Computed values

formula, case, functional, remark, initial-state oxygen 1s core-electron binding energy minus its mean value in the film without defects [eV], "O 1s binding energy shift in the initial-state approximation, relative to the same atom without the defect [eV]"
amorphous InGaZnO₄ with a low mass density of 5.53 g cm⁻³, "O atom (bonded to 3 In; 3.23 Å from the defect) at an O vacancy holding one H (charge +1; as H on metal; the missing O was bonded to 2 In and 1 Ga; nearest metals Ga at 2.0 Å, In at 2.1 Å, In at 2.7 Å, Ga at 3.0 Å and Zn at 3.3 Å)", r²SCAN, "not checked against measurements; a learned potential made the glass; without the cell's charged background, about 0.2 eV higher per unit of positive charge; with the core hole its sign may differ", -0.69, 0.08